Formula & Space group & System & Functional & Bulk modulus [GPa] \\
\hline
ScInN2 & R-3m & - & DFT (PBEsol) & 195 \\
K$_{2}$TaBiO$_{6}$ (potassium tantalum bismuth oxide) & No. 38 & - & DFT (PBEsol) & 112 \\
PtCuAl3 & P3m1 & - & PET-OMat-S (machine-learned potential) & 122 \\
ScTaO$_{4}$ (scandium tantalum oxide) & No. 119 & - & MACE-MPA-0 (machine-learned potential) & 165 \\
zinc blende Si$_{0.5}$Ge$_{0.5}$ & - & - & DFT (PBE) & 74 \\
Au-Ag-Pb compound AuAgPb$_{2}$ & No. 225 & - & DFT (PBEsol) & 68 \\
Ir3PdGeSi3 & Pm & - & PET-OMat-S (machine-learned potential) & 183 \\
HfPtS$_{4}$ (hafnium platinum sulfide) & No. 156 & - & r2SCAN+D3(BJ) & 45 \\
CsCl-type ScAl & - & - & MACE-MPA-0 (machine-learned potential) & 85 \\
Co-Ni-Ag compound Co$_{3}$Ni$_{2}$Ag & No. 164 & - & EAM (force field) & 141 \\
Nb$_{6}$AlSiC$_{4}$ & No. 187 & - & PET-MAD-S 1.6 (machine-learned potential) & 202 \\
AgVO3 & Fd-3m & on the lattice of AgSbO3 & DFT (r2SCAN) & 92 \\